Simulation summary

r2SCAN gives Sc5Co4Sn [P4/mmm] (remark: doubtful: it relaxed to a cell whose proportions differ from the given one's by over 8%) a density of states within about 0.2 eV of the Fermi level of 0.321 states/eV per atom, a spin polarisation near the Fermi level of 28.53 %, a shear modulus (Hill average) of 56.76 GPa, a Young's modulus (Hill average) of 141.4 GPa, an elastic constant C11 of 169.7 GPa and an elastic constant C12 of 44.58 GPa.